Sr<sub>2</sub>InAlO<sub>5</sub> (space group P2<sub>1</sub>/c) by DFT (r2SCAN) → decomposition energy ΔE<sub>d</sub> (compound minus competing phases) 13 meV/atom, crystal binding energy relative to isolated atoms 5.46 eV/atom
Zr2SnS6 (space group P3m1) by r2SCAN+rVV10 → cell volume per atom 23.0 Å³/atom
NiPd7Te (space group Amm2) by DFT (r2SCAN) → cell volume per atom 16.1 Å³/atom
CuZnCoFeS<sub>4</sub> (space group Pc) by r2SCAN+rVV10 → formation energy -0.60 eV/atom
HfSn2 (space group Cmcm) by DFT (r2SCAN) → magnetization M 0.00 μ_B/atom
Cu<sub>2</sub>ZnMn<sub>3</sub>O<sub>8</sub> (space group P4<sub>3</sub>32) by hybrid DFT (HSE06) → calculated bandgap 1.01 eV
LiGeTe2 (space group R-3m), (11-26) surface by r2SCAN+rVV10 → surface formation energy 0.36 J m⁻²
LiCaGe<sub>3</sub> (space group P-3m1) by DFT-PBEsol → cell volume per atom 20.8 Å³/atom